Calculated properties

Compound, Symmetry, Case, Theory, Remark, Result
Ta-Nb compound Ta6Nb, "C2/m, #12", -, HSE, -, density of states within about 0.2 eV of the Fermi energy 1.096 states/eV per atom
Sr2Ag2Ge, C2/c, "(010) surface, 6.0 Å film", SOGGA, -, calculated E_gap 0.0 eV
VOs, Pm-3m, -, DFT-LDA, -, density of states within about 0.4 eV of the Fermi energy 1.239 states/eV per atom
Ag3BiTe4, C2/m, -, r²SCAN, -, density of states within about 0.4 eV of the Fermi energy 0.402 states/eV per atom
Au4SiGeO6, "P1, #1", -, GW (G₀W₀@PBEsol), -, calculated E_gap 2.0 eV
Sr2SnSe4, Ama2, "P substituting for Se (4-fold site), 1 in 16", r²SCAN, -, total spin moment per cell 1 Bohr magnetons; max. atomic spin moment ms 0.405 Bohr magnetons
lutetium iron sulfide (Lu2FeS4), "Fd-3m, #227", "Br_{S} center, 1 in 16", vdW-DF-C09, -, density of states within about 0.4 eV of the Fermi energy 0.498 states/eV per atom; near-EF spin polarization -97.61 %; total spin moment per cell 15.02 Bohr magnetons; max. atomic spin moment ms 3.295 Bohr magnetons
Ti-Ni-Al compound TiNiAl6, "C2/m, #12", "(010)-oriented surface, 5.9 Å film", r²SCAN, doubtful: it includes the strain energy of another functional's geometry, surface energy 1.5 J/m²
Sr2PoS, "P4/mmm, #123", -, GGA-PBEsol, -, atomic volume 33 Å^3/atom
Ba2VPO7, Cm, "neutral O interstitial, 33-atom cell", DD-r²SCANH, -, calculated widest band gap in the vicinity of the Fermi level 6.564 eV; calculated HOMO-LUMO energy gap ΔEHL 6.564 eV
aluminum germanide (Al6Ge5), "R-3c, #167", "Mg_{Al} center, 1 in 24", HSE, -, calculated widest band gap in the vicinity of the Fermi level 0.652 eV; calculated HOMO-LUMO energy gap ΔEHL 0.000 eV
V-Ru compound V8Ru, "I4/mmm, #139", -, WC, doubtful: it includes the strain energy of another functional's geometry, formation enthalpy -0.2 eV atom⁻¹
Mg-Ir-Pt-In compound Mg3Ir2PtIn3, "P-62m, #189", "(10-10)-oriented surface, 13.2 Å film", TM, -, E_vac − EF 4.1 eV
ordered ZnS0.75Se0.25, "Pmc21, #26", -, r²SCAN, -, lattice parameter along the a axis 3.857 Å; length of lattice vector b 6.682 Å; c-axis length 12.63 Å
barium palladium oxide (Ba2PdO3), "Immm, #71", "(001)-oriented surface, 13.2 Å film", GGA-PBEsol, -, E_vac − EF 2.2 eV
Ga4B2N4AsP, "Cm, #8", -, r²SCAN, -, formation enthalpy -0.4 eV atom⁻¹
SbVO4, I41md, "neutral V vacancy, 24-atom cell", AK13, -, total spin moment per cell 3 Bohr magnetons; max. atomic spin moment ms 1.173 Bohr magnetons
Pd-Bi compound Pd2Bi, "P-62m, #189", "(10-10)-oriented surface, 20.0 Å film", BEEF-vdW, doubtful: it includes the strain energy of another functional's geometry, surface energy 0.8 J/m²
Ba9In4, I4/m, "(101) surface, 16.2 Å film", r²SCAN+SOC, -, density of states within about 0.2 eV of the Fermi energy 1.040 states/eV per atom
cesium palladium hydride (Cs3PdH5), "P4/mbm, #127", "V_{H}⁰ center (1-fold site), 36-atom cell", r²SCAN50, -, calculated widest band gap in the vicinity of the Fermi level 4.242 eV; calculated HOMO-LUMO energy gap ΔEHL 4.242 eV; total spin moment per cell 1 Bohr magnetons; max. atomic spin moment ms 0.417 Bohr magnetons
lanthanum silver gold silicide (La2AgAuSi2), "C2/m, #12", -, r²SCAN, -, ρ_calc 7.517 g/cc; mean nearest-neighbor separation 2.784 Å; lattice parameter along the a axis 18.34 Å; length of lattice vector b 4.422 Å; c-axis length 7.657 Å; interaxial angle β in the conventional cell 114.6 °
Zn3PBrI2, "Pm, #6", "V_{I}⁰ center (2-fold site), 28-atom cell", r²SCAN+D3(BJ)-ATM, -, calculated widest band gap in the vicinity of the Fermi level 1.096 eV; calculated HOMO-LUMO energy gap ΔEHL 0.726 eV
Nb-Sn compound Nb8Sn, "I4/mmm, #139", -, GGA-PBEsol, -, atomic volume 18 Å^3/atom
Rh-Ni-Cu-Zn compound RhNiCuZn, "F-43m, #216", "(110)-oriented surface, 4.1 Å film", GGA-PBEsol, -, calculated E_gap 0.0 eV